Calculated properties

Y2Ir2Ge (C2/c), (001) facet
functional: r²SCAN
work function: 3.21 eV

Bi2AsTe (R-3m)
functional: r²SCAN+rVV10
density: 8.66 g/cm³
energy above competing phases: 100 meV/atom
cohesive energy: 2.69 eV/atom
states at Fermi level: 0.75 per eV per atom

MgCdTeSe (R3m)
functional: r²SCAN
volume: 30.8 Å³ per atom

La2MgNiO6 (R-3)
functional: r²SCAN+U
density: 6.65 g/cm³
energy above competing phases: -9 meV/atom

TaPd5 (C2/m), slab: large
functional: RPBE
adsorption energy of CO by RPBE: -1.32 eV

Dy3Cd5 (Cmmm)
functional: r²SCAN
remark: 4f moments left out
magnetic moment: 0.00 μB per atom

MoBe4Cd3Sn8P16 (I-4)
functional: r²SCAN
largest atomic moment: 1.92 μB
magnetisation: 0.06 T

Cd15Be8RuO24 (P1)
functional: r²SCAN
density: 6.45 g/cm³
energy above competing phases: 134 meV/atom
cohesive energy: 4.20 eV/atom

ordered Cd0.8Zn0.2O (R3m)
functional: r²SCAN+rVV10
magnetic moment: 0.00 μB per atom

Pb2VO2(SeO3)2Cl (P21)
functional: evGW0 from r²SCAN
least direct gap by evGW0: 3.78 eV

Ni5Pt2 (C2/m), (111) surface
functional: r²SCAN
work function: 4.66 eV

Cs6K3AlSb4 (P6_3/mmc)
functional: r²SCAN+rVV10
density: 3.99 g/cm³
energy above competing phases: -18 meV/atom
cohesive energy: 2.23 eV/atom

Ni4Cu3Si (I4/mmm)
functional: r²SCAN
mean energy of a set of vacancies: 1.02 eV

SrGd2BeO5 (Pnma)
functional: r²SCAN
remark: the magnetic order is undecided
largest atomic moment: 6.88 μB
magnetisation: 0.00 T
lead of parallel spins over the best other order: -2 meV per magnetic atom

Ga2SiS (I-42d)
functional: the study of doping limits (r²SCAN, against HSE06's band edges)
n-type doping limit below the conduction-band bottom: 0.57 eV
p-type doping limit above the valence-band top: 0.46 eV
lower doping limit: 0.46 eV

Mn4Ni15Sb (P4/mmm)
functional: r²SCAN
density: 8.84 g/cm³
energy above competing phases: 10 meV/atom
cohesive energy: 4.44 eV/atom
states at Fermi level: 0.48 per eV per atom